Computed values

Formula; Space group; Theory; Result
NiCu₄Sn; Pmmn; DFT (r2SCAN); "number of 3d electrons per nickel atom in filled states 9.0; occupied Ni 3d band centre relative to E_F -1.53 eV; number of 3d electrons per copper atom in filled states 9.8; occupied Cu 3d band centre relative to E_F -3.27 eV; number of 5s electrons per tin atom in filled states 1.5; occupied Sn 5s band centre relative to E_F -8.44 eV"
NaBa₄U₃O₁₂; Im3̄m; r2SCAN+U; "number of 2p electrons per oxygen atom in filled states 4.8; oxygen 2p band centre (filled states only, valence band top at zero) -3.22 eV"
MoMn3Ni12; P4/mmm; DFT (r2SCAN); E_form -0.15 eV atom⁻¹
Cs₂MgBr₃Cl; Immm; r2SCAN+rVV10 shifted to the HSE06 gap; "n(0) 1.72; electronic contribution to the dielectric constant 2.97; optical constant n at 589 nm 1.75; static electronic birefringence 0.017; Δn at 589 nm 0.019; Abbe value 39"
C₄H₆CaN₆O₈P₂; P2₁/c; r2SCAN+rVV10; "K/G 1.46; longitudinal wave velocity 4.47 km s⁻¹; v_t 2.67 km s⁻¹; Debye-averaged speed of sound 2.96 km s⁻¹; Debye temperature 394 K; minimum lattice thermal conductivity 1.1 W/m-K"
Ba₂Cu₂O₅; Pbam; DFT (r2SCAN); magnetic moment per atom 0.03 μB/atom
V2MoRh; Cmcm; DFT (r2SCAN); "Mo NQCC (absolute value) 1.79 MHz; highest zero-field quadrupole resonance frequency of the Mo nuclei 0.526 MHz; Rh-site V_zz 1.08 ×10²¹ V/m²; EFG asymmetry parameter η at the Rh site 0.23"
CsLu(SeO4)2; P-3; DFT (r2SCAN); "number of 5p electrons per cesium atom in filled states 6.0; cesium 5p band centre (filled states only, valence band top at zero) -5.11 eV; number of 5d electrons per lutetium atom in filled states 1.2; lutetium 5d band centre (filled states only, valence band top at zero) -3.12 eV; number of 4f electrons per lutetium atom in filled states 14; lutetium 4f band centre (filled states only, valence band top at zero) -1.40 eV"
V₂CoNiIr₂Al₂; P4̄m2; DFT (r2SCAN); bulk modulus K 225 GPa
PdVS₂; R3̄m; DFT (r2SCAN); "R(450 nm) 38 %; R(550 nm) 45 %; R(633 nm) 49 %; R(650 nm) 49 %"
Hf₃Ti₂Ge₃; P6₃/mcm; DFT (r2SCAN); volume per atom 17.6 Å³ per atom
YNi₂Sn; P6₃/mmc; DFT (r2SCAN); bulk modulus K 108 GPa